First-principles data

| crystal | symmetry | system | functional | remark | WF [eV] |
|---|---|---|---|---|---|
| Cu8Sn | I4/mmm | (110) surface, 11.0 Å film | GGA-PBEsol | - | 4.63 |
| (1 0 0)-oriented orthorhombic Fe-Ir compound Fe₃Ir surface | Pmmn | 6.0 Å slab | GGA-PBEsol | doubtful | 5.22 |
| Sc-Au-Ag compound ScAuAg | - | (110) film, around 7 Å in thickness | GAM | - | 3.98 |
| tetragonal TiNb₂Si₂ (titanium niobium silicide) | P4/mbm | (1 0 1) surface, 9.2 Å slab | r2SCAN+SOC | - | 3.79 |